TaFeTe2 [P3m1], sheet, 1 layer by r2SCAN+D3(BJ) => cleavage energy Ecl 0.41 J/m2
PdSe6I2 [P-1], 2D slab, 3-layer-thick film by rVV10 (remark: doubtful) => harmonic average of the effective mass of holes over crystal directions 1.559 mₑ
Ti5Co3 [P6_3/mcm] by r2SCAN => unit cell dimension a 7.221 Å, c-axis length 4.966 Å
ScSbSe2Te, 2D slab by HSE06 (remark: doubtful) => VBM depth below vacuum 5.12 eV
RhAsS [Pca2_1] by PBEsol => formation energy per atom -0.72 eV per atom
B3 ZnO, Fe_Zn defect, site fraction 1/16 by r2SCAN (remark: doubtful: the moment doesn't fit the electron count, so bands are partly filled on this k-mesh) => calculated widest gap in the density of states around EF 0.982 eV, calculated HOMO-LUMO gap 0.000 eV; vs lab value: undoped ZnO (zinc blende, F-43m): band gap = 3.27 eV
Zr5Fe4Rh [P4/mmm], (101) slab, 9.3 Å slab by PBEsol => density of electronic states g(E) within roughly 0.2 eV on either side of the Fermi level 1.002 states/eV per atom, spin polarization near the Fermi level -8.24 %, highest spin magnetic moment among all atomic sites 2.261 μ_B
RuBiSb [P21/c] by PBEsol+DMFT => maximum dynamically screened moment of a d shell in the paramagnetic state 0.000 μ_B, largest equal-time local magnetic moment of any d shell 1.423 μ_B, mass enhancement m*/m 1.113
ordered Mg0.5Zn0.5O [Pmc2_1], N_O defect (next to 3 Mg and 1 Zn), site fraction 1/16 by LDA (remark: doubtful: it includes the strain energy of another functional's geometry) => energy of substitution 5.62 eV
ZrAgAl [P6_3/mmc], Hg_Al defect, site fraction 1/12 by r2SCAN => density of electronic states g(E) within roughly 0.4 eV on either side of the Fermi level 0.680 states/eV per atom
FeNiAs [P31m], V_As× defect (next to 6 Fe and 3 Ni), 27-atom supercell, referenced to the pure elements by HSE06 (remark: not the ground state; doubtful: it includes the strain energy of another functional's geometry) => formation enthalpy 1.96 eV
Li2HCl [R-3m], (11-20) slab, 8.3 Å slab by r2SCAN => VBM depth below vacuum 5.51 eV
FeRu2Ni2Cu [C2] by PET-OMat-S (machine-learned potential) (remark: not the ground state) => formation energy per atom 0.17 eV per atom
SrCoNiP2 [I-4m2], (100) slab, 3.8 Å slab by PBEsol+DMFT => maximum dynamically screened moment of a d shell in the paramagnetic state 0.369 μ_B, largest equal-time local magnetic moment of any d shell 1.392 μ_B, mass enhancement m*/m 1.414
Ti2PdSi2 [P4/mbm], (100) slab, 9.3 Å slab by r2SCAN => density of electronic states g(E) within roughly 0.2 eV on either side of the Fermi level 0.759 states/eV per atom
Bi2Ti2O7 [C2/m], (110) slab, 5.6 Å slab by vdW-DF3-opt2 (remark: doubtful: it includes the strain energy of another functional's geometry) => E_surf 0.83 J/m2